Formula & Space group & Theory & Calculated energy gap [eV] \\
\hline
NaBaH$_3$ & Pm$\bar{3}$m, #221 & GW (G0W0@r2SCAN) & 4.19 \\